Calculated properties

With PBEsol+DMFT, we obtain for manganese aluminum (MnAl) [Pm-3m] a max. long-lived d moment (PM state) of 2.485 μ_B and a maximum short-time (τ = 0) d-shell moment of 2.914 μ_B.

With DFT-r2SCAN, we obtain for NSSc4 [C2/m] a N(E) within ~0.4 eV of E_F of 0.623 states/eV per atom.